r²SCAN predicts that a neutral Pd-on-Ca antisite (10-fold site) in Pd2Ca3 (R-3) (30-site supercell) has an average DOS within approximately ±0.4 eV of the Fermi level of 0.410 states/eV per atom. r²SCAN predicts that Co3Fe2 (P-6m2) has an average DOS within approximately ±0.4 eV of the Fermi level of 0.952 states/eV per atom, a spin polarisation near the Fermi level of -73.06 % and a largest on-site spin moment of 2.605 μB. PBEsol gives Zn8Co4Hf (C2/m) an average DOS within approximately ±0.4 eV of the Fermi level of 0.726 states/eV per atom, a spin polarisation near the Fermi level of -29.91 % and a largest on-site spin moment of 0.978 μB. HSEsol predicts that Mg3Y3PdAuCu (P3) has an average DOS within approximately ±0.4 eV of the Fermi level of 0.645 states/eV per atom. AM05 gives a neutral Pt vacancy (next to 4 Au and 8 Pt) in Pt6AuGa (P4/mmm) (32-atom cell) an average DOS within approximately ±0.4 eV of the Fermi level of 0.891 states/eV per atom. MVS gives Zr replacing Nb in NbYN2 (P6_3/mmc) (on 1 of 8 sublattice sites) an average DOS within approximately ±0.4 eV of the Fermi level of 0.126 states/eV per atom. PBEsol gives TiTaW (P3m1) an average DOS within approximately ±0.4 eV of the Fermi level of 1.147 states/eV per atom. HISS predicts that Mo substituting for Cr in Ta3W4Cr (P4/mmm) (1 in 4) has an average DOS within approximately ±0.4 eV of the Fermi level of 0.477 states/eV per atom. r²SCAN predicts that a neutral Te vacancy (site 1 of 2) in TiPt4Se8Te2 (P3m1) (45-atom cell) has an average DOS within approximately ±0.4 eV of the Fermi level of 0.309 states/eV per atom, a spin polarisation near the Fermi level of 7.35 %, a total magnetic moment per cell of 0.244 μB and a largest on-site spin moment of 0.092 μB. HSE06 predicts that a neutral Ag-on-Zn antisite in AlZnAg2Sc4 (R-3m) (32-site supercell) has an average DOS within approximately ±0.4 eV of the Fermi level of 0.551 states/eV per atom. LDA gives Cd replacing Au in Au2NiSc3 (P4/mmm) (on 1 of 8 sublattice sites) an average DOS within approximately ±0.4 eV of the Fermi level of 0.845 states/eV per atom. BEEF-vdW gives Zr substituting for Hf in Hf2Mo3Si (P63/mmc) (25% Zr) an average DOS within approximately ±0.4 eV of the Fermi level of 0.725 states/eV per atom. PBEsol predicts that a neutral La-on-Pt antisite in PtLa (Cmcm) (24-site supercell) has an average DOS within approximately ±0.4 eV of the Fermi level of 0.756 states/eV per atom. mBEEF predicts that Si substituting for C (site 1 of 2) in V3W4C2N5 (P3m1) (25% Si) has an average DOS within approximately ±0.4 eV of the Fermi level of 0.365 states/eV per atom. HISS gives the neutral Mg vacancy (next to 2 Mg and 6 Pd) in Pd3Mg4 (R-3) (28-site supercell) an average DOS within approximately ±0.4 eV of the Fermi level of 0.323 states/eV per atom. HSE06 predicts that a neutral Nb-on-Ta antisite in TaNbRu4Co2 (P4/mmm) (32-atom cell) has an average DOS within approximately ±0.4 eV of the Fermi level of 0.723 states/eV per atom.